Task: estimate the RPBE result for diffusion of the Si self-interstitial along the coincidence interface of Si-terminated CoSi2(111) with Ru(0001) (7:13 coincidence cell, rotation angle 5.2°, Ru strained by 2% and 2%) (remark: the same calculation in r2SCAN missed its lab check; an idealized interface; metastable, as the host can rebuild around the defect; the defect's lowest form includes an antisite, and might come apart).
Answer: defect segregation energy with respect to bulk CoSi2 (negative = bound) -1.27 eV